DFT results

Task: estimate the EAM (force field) result for WMoPt2 (space group P4/mmm).
Answer: energy difference ΔE with respect to the Pmm2 phase -0.330 meV/atom

Task: estimate the EAM (force field) result for PdAu<sub>3</sub> (space group I4/mmm).
Answer: energy difference ΔE with respect to the Pmm2 phase -5.150 meV/atom